Simulation summary

Q: What does r²SCAN give for Zr2O3Se (P21)?
A: The ΔE_f is -3.1 eV atom⁻¹.

Q: What does r²SCAN give for FeRuRhGe (F-43m)?
A: The ΔE_f is -0.3 eV atom⁻¹.

Q: What does r²SCAN give for Co2Ni2Zn (I4/mmm)?
A: The ΔE_f is -0.1 eV atom⁻¹.

Q: What does r²SCAN give for Zr2Nb2C3As (P6_3/mmc)?
A: The ΔE_f is -0.8 eV atom⁻¹.

Task: estimate the r²SCAN result for ZnH(OH) (P2_13).
Answer: ΔE_f -0.7 eV atom⁻¹

Q: What does HSE06 give for InVO4 (Cmcm)?
A: The ΔE_f is -2.1 eV atom⁻¹.

Q: What does r²SCAN give for TiB3O6 (C2/c)?
A: The ΔE_f is -2.5 eV atom⁻¹.

Q: What does r2SCAN+rVV10 give for Ba3BiO (Pm-3m)?
A: The ΔE_f is -1.8 eV atom⁻¹.

Task: estimate the r²SCAN result for Zr3SnC2Sb (P2_1/m).
Answer: ΔE_f -0.8 eV atom⁻¹

Task: estimate the r²SCAN result for Zr2InC MAX phase.
Answer: ΔE_f -0.8 eV atom⁻¹

Q: What does r2SCAN+rVV10 give for TlCuSc2S4 (P2/m)?
A: The ΔE_f is -1.6 eV atom⁻¹.

Q: What does r²SCAN give for LiAu3Hf2O6 (C2/m)?
A: The ΔE_f is -2.1 eV atom⁻¹.

Task: estimate the r²SCAN result for ScPtGa (Pnma).
Answer: ΔE_f -1.2 eV atom⁻¹

Q: What does r²SCAN give for Cu2CdZrO4 (P2/c)?
A: The ΔE_f is -1.8 eV atom⁻¹.

Q: What does r²SCAN give for Sr2Nb2O7 (Pnma) (no spin)?
A: The ΔE_f is -3.2 eV atom⁻¹.

Q: What does rev-vdW-DF2 give for rock salt AgCl (Fm-3m)?
A: The ΔE_f is -0.5 eV atom⁻¹.
When AgCl (Fm-3m) is measured, the formation enthalpy is -127 kJ/mol (cubic, 298 K).

Task: estimate the r²SCAN result for Lu4Ni3Si3I (Pmm2).
Answer: ΔE_f -0.8 eV atom⁻¹

Task: estimate the r²SCAN result for Dion–Jacobson phase CsSr2Nb3O10.
Answer: ΔE_f -3.1 eV atom⁻¹

Q: What does r²SCAN give for NiHfS2 (P2_1/m)?
A: The ΔE_f is -1.3 eV atom⁻¹.

Q: What does r²SCAN give for Pd9Au2Hg2InSb2 (Amm2)?
A: The ΔE_f is -0.3 eV atom⁻¹.

Task: estimate the r²SCAN result for FeNiP6 (Pn-3).
Answer: ΔE_f -0.4 eV atom⁻¹

Task: estimate the r²SCAN result for CuBS2 (Pna2_1).
Answer: ΔE_f -0.4 eV atom⁻¹

Task: estimate the r2SCAN+rVV10 result for NbF4 (I4/mmm).
Answer: ΔE_f -3.3 eV atom⁻¹

Task: estimate the r²SCAN result for Cu3Sb (Cmcm).
Answer: ΔE_f 0.0 eV atom⁻¹
Experimentally, Cu3Sb (phase not stated) has a formation enthalpy of -2.5 kcal/mol (298 K).